Simulation summary

methyl-functionalized amorphous SiO₂ (model of SiOCH) with 2.8 Si-CH₃/nm² and 1.4 OH/nm², reaction Ru(chd)(CO)3 → Ru(chd)(CO)2* + CO (Ru(chd)(CO)3 = tricarbonyl(1,3-cyclohexadiene)ruthenium) at a full inhibitor layer of (dimethylamino)trimethylsilane (bound by SiMe3(NMe2) + H* → SiC3H9* + C2H7N; 0.7 per nm²), A = 1.45 nm², P = 10 Pa
functional: transition-state theory on rev-vdW-DF2//r²SCAN+rVV10
remark: not checked against measurements; a product has no bond to the surface, and might desorb; one patch of a glass that a learned potential made; the slab may have a lower form; with estimated vibrations
log10 of the net rate per site in s⁻¹, ignoring competing reactions (150 °C): -16.2
log10 of the net rate per site in s⁻¹, ignoring competing reactions (250 °C): -13.4
log10 of the net rate per site in s⁻¹, ignoring competing reactions (350 °C): -11.4